Crystal & Space group & Theory & Remark & E$_f$ [eV/atom] \\
\hline
Rb$_2$K$_2$AuBr$_2$Cl & No. 10 & LDA & doubtful: it includes the strain energy of another functional's geometry & -1.49 \\
Zr$_3$Ta$_5$Si$_8$ & No. 6 & GGA-PBEsol & - & -0.67 \\
ordered Cs$_{0.25}$Rb$_{0.25}$K$_{0.5}$CaP & No. 107 & r²SCAN & - & -0.96 \\
NbTaGe & No. 139 & r²SCAN-L & - & -0.30 \\